First-principles data

Crystal & Space group & System & Method & Remark & Result \\
\hline
rocksalt magnesium monoxide & - & niobium-on-magnesium substitution (NbMg), charge +1, spin 1, about D4h symmetry, nucleus: O with 5 Mg at 2.06 to 2.13 Å and 1 Nb at 2.18 Å, 2.18 Å from the atom with the most spin, mean of 2 alike & PBEsol on HSE06 geometries & - & a$_{iso}$(¹⁷O) 0.98 MHz; ¹⁷O anisotropic hfi parameter (A∥ − a)/2 3.31 MHz; ¹⁷O C$_{Q}$ -1.05 MHz; atomic spin population (Voronoi partitioning) 0.106 electrons \\
beta-gallium sesquioxide & No. 12 & sulfur-on-oxygen substitution adjacent to a beryllium-on-gallium substitution (SO–BeGa), charge 0, spin 1/2, on the Ga site with 4 O at a mean 1.84 Å and the O site with 3 Ga at a mean 1.91 Å, about Cs symmetry, nucleus: O with 3 Ga at 1.84 to 1.93 Å, 3.07 Å from the atom with the most spin, mean of 2 alike & hybrid DFT (HSE06) & this charge is never the stable one & a$_{iso}$(¹⁷O) -6.31 MHz; ¹⁷O anisotropic hfi parameter (A∥ − a)/2 -3.08 MHz; ¹⁷O C$_{Q}$ 6.74 MHz; EFG asymmetry parameter η 0.06; atomic spin population (Voronoi partitioning) 0.018 electrons; PAW-sphere s spin population of the atom 0.001 electrons \\
α-aluminum(III) oxide & No. 167 & zinc-on-aluminum substitution adjacent to a carbon-on-aluminum substitution (ZnAl–CAl), charge +3, spin 3/2, about C3 symmetry, nucleus: O with 4 Al at 1.87 to 2.00 Å, 2.28 Å from the atom with the most spin, mean of 3 alike & DD-PBE0 on HSE06 geometries & a state with opposed spins is lower; the ground state is unsure & a$_{iso}$(¹⁷O) -11.2 MHz; ¹⁷O anisotropic hfi parameter (A∥ − a)/2 -8.46 MHz; ¹⁷O C$_{Q}$ 3.14 MHz; atomic spin population (Voronoi partitioning) 0.143 electrons \\
hexagonal lanthanum sesquioxide & - & cobalt-on-lanthanum substitution (CoLa), charge -1, spin 3/2, about C3v symmetry, nucleus: O with 5 La at 2.41 to 2.82 Å, 3.55 Å from the atom with the most spin, mean of 3 alike & PBEsol on HSE06 geometries & - & a$_{iso}$(¹⁷O) -0.38 MHz; ¹⁷O anisotropic hfi parameter (A∥ − a)/2 -0.44 MHz; ¹⁷O C$_{Q}$ 1.31 MHz; atomic spin population (Voronoi partitioning) 0.005 electrons \\
bixbyite diindium trioxide & No. 206 & zinc-on-indium substitution adjacent to a magnesium-on-indium substitution (ZnIn–MgIn), charge -1, spin 1/2, on the In site with 6 O at a mean 2.18 Å and the In site with 6 O at a mean 2.19 Å, about C1 symmetry, nucleus: O with 4 In at 2.15 to 2.25 Å, 2.71 Å from the atom with the most spin & r2SCAN on HSE06 geometries & this charge is never the stable one; in a test radical the isotropic part was over 25% off the all-electron value & a$_{iso}$(¹⁷O) -11.2 MHz; ¹⁷O anisotropic hfi parameter (A∥ − a)/2 -12.5 MHz \\
cubic yttrium sesquioxide & - & missing yttrium atom adjacent to a fluorine-on-oxygen substitution (VY–FO), charge -1, spin 1/2, on the Y site with 6 O at a mean 2.28 Å, about C1 symmetry, nucleus: O with 4 Y at 2.26 to 2.32 Å, 2.79 Å from the atom with the most spin & hybrid DFT (HSE06) & this charge is never the stable one & a$_{iso}$(¹⁷O) -6.39 MHz; ¹⁷O anisotropic hfi parameter (A∥ − a)/2 -7.39 MHz; ¹⁷O C$_{Q}$ -1.27 MHz; EFG asymmetry parameter η 0.24; atomic spin population (Voronoi partitioning) 0.041 electrons; PAW-sphere s spin population of the atom 0.001 electrons \\
α-quartz silicon(IV) oxide & No. 154 & iridium interstitial ($\mathrm{Ir_{i}}$), charge 0, spin 1/2, about C1 symmetry, nucleus: O with 2 Si at 1.61 to 1.63 Å, 2.91 Å from the atom with the most spin & hybrid DFT (HSE06) & - & a$_{iso}$(¹⁷O) -7.65 MHz; ¹⁷O anisotropic hfi parameter (A∥ − a)/2 -2.40 MHz; ¹⁷O C$_{Q}$ -5.48 MHz; EFG asymmetry parameter η 0.06; atomic spin population (Voronoi partitioning) 0.018 electrons; PAW-sphere s spin population of the atom 0.001 electrons \\
rutile SnO2 & P42/mnm & Al on Sn's site next to Al on Sn's site, charge -1, spin 1/2, about Cs symmetry, nucleus: O with 2 Al at 2.11 to 2.16 Å and 1 Sn at 2.21 Å, with the most spin & PBEsol on HSE06 geometries & - & a$_{iso}$(¹⁷O) -23.0 MHz; ¹⁷O anisotropic hfi parameter (A∥ − a)/2 -85.0 MHz; ¹⁷O C$_{Q}$ -6.42 MHz; atomic spin population (Voronoi partitioning) 0.591 electrons \\